Task: estimate the LAK on r2SCAN geometries result for a Ga atom (bonded to 4 O at 1.80 to 1.90 Å) in amorphous In-Ga oxide (In:Ga = 1:5) (defect-free, quenched sample 8) (remark: such values missed their lab check; a learned potential made the glass).
Answer: quadrupole interaction constant C_Q of the ⁷¹Ga nucleus 18.8 MHz